Q: What does the mean of r²SCAN and BEEF-vdW give for O2 on 3/8 ML O/Rh(111) at a lattice strain of -2% (O* next to the pair)?
A: The O2 dissociation barrier is 0.46 eV, the O2 dissociative adsorption energy is -1.57 eV and the work function before O2 arrives is 6.24 eV.

Task: estimate the HSE result for diffusion of bismuth via Si⁰–Si²⁺–O in Si(001)/SiO2 interface model B (entry 64, d(Si–Si) = 2.35 Å, ∠Si–O–Si = 160°).
Answer: formation energy relative to the atom in crystalline Si 3.77 eV